PBEsol on HSE06 geometries gives iron incorporated on the aluminum sublattice in α-Al2O3 in #167 (charge -2, spin 3/2, about C3 symmetry, nucleus: Fe with 6 O at 2.02 to 2.29 Å, part of the defect and with the most spin) (remark: transition-metal guests' couplings missed their lab check; the orbital term is left out, and may be large) an isotropic ⁵⁷Fe hyperfine coupling constant A_iso of -15.6 MHz and a ⁵⁷Fe dipolar hyperfine parameter A_dip (A∥ = A_iso + 2A_dip) of 2.43 MHz.
rev-vdW-DF2 gives CH2NH2* → CH2* + NH2* on N/Ti-terminated TiN(100) a length of the breaking C-N bond in the transition state of 2.58 Å, an imaginary frequency of the transition state (magnitude, rigid slab) of 242 1/cm, a q_ads(TS), net Bader charge of -0.91 e and a change in forward activation energy on including zero-point energy of -0.20 eV.
r2SCAN+rVV10 gives Ba-doped polar orthorhombic Hf0.75Zr0.25O2 (Pca2₁) with Ba on 3.12% of cation sites and charge-compensating vacancies on 1.56% of O sites (stress-free, one Hf23Zr8BaO63 SQS, monodomain, 1 = long axis, 3 = polarization direction with fluorite as the nonpolar reference) (remark: not checked against measurements) a C11 of 380 GPa, a C22 of 370 GPa, a C33 of 371 GPa, a C23 of 120 GPa, a C13 of 111 GPa and a C12 of 142 GPa.
r2SCAN+rVV10 gives SrTiO3 with the perovskite structure (C2/m phase, (111) film, biaxial strain of -3%) (remark: not checked against measurements) a calculated band gap Eg of 2.36 eV.
HSE06-D3(BJ)//r2SCAN+rVV10 predicts that the reaction C2H5* → H* + C2H4(g) (β-hydride elimination; the group's β H atom goes to a surface P atom that is bonded to its site) at two bonded surface atoms (In-C2H5 and bare P) on otherwise bare InP(110) (in-plane supercell area 1.47 nm²) (remark: not checked against measurements; the reference surface relaxed to a lower form) has an overall reaction energy, products separated of 0.80 eV, an E_rxn, adsorbed final state, no desorption of 0.54 eV and a desorption energy of the gaseous product of 0.26 eV.
r2SCAN gives an In atom (bonded to 5 O; to 6 O without the defect; 2.98 Å from the defect) at an O vacancy holding one H (charge +1; as H on metal; the missing O was bonded to 1 In, 1 Ga and 2 Zn; nearest metals Zn at 1.7 Å, Zn at 1.8 Å, Ga at 2.1 Å, In at 3.0 Å and Zn at 3.2 Å) in amorphous InGaZnO4 quenched at 3 K/ps (remark: such values missed their lab check, which had only other elements; a learned potential made the glass; includes a lasting rearrangement of the glass) a quadrupole coupling constant C_Q of ¹¹⁵In of -307 MHz and an asymmetry ηQ of the quadrupole coupling tensor of 0.70.
r2SCAN ΔSCF on r2SCAN+rVV10 geometries gives a C atom (bonded to H, 2 C and Zr; one of 5 alike) of intact adsorbed ZrCp(NMe2)3 on hydroxylated monoclinic HfO2(-111), with 2.3 terminal OH and 2.3 bridging OH per nm² (coverage 0.76 per nm²) (remark: not checked against measurements) a core-level C 1s binding-energy shift (relative to C bonded to H, 2 C and Zr in gaseous ZrCp(NMe2)3) of 0.17 eV, an initial-state part of the C 1s shift (relative to C bonded to H, 2 C and Zr in gaseous ZrCp(NMe2)3) of 0.99 eV and a final-state (screening) part of the C 1s shift (relative to C bonded to H, 2 C and Zr in gaseous ZrCp(NMe2)3) of -0.82 eV.
r2SCAN+rVV10 gives CH2 adsorbed on the clean W(110) surface (0.88 intact molecules per nm²) a net Bader charge of the adsorbate of -0.88 e, a ΔΦ_ads of -0.20 eV and an adsorbate spin magnetic moment from Hirshfeld partitioning (absolute value) of 0.00 μB.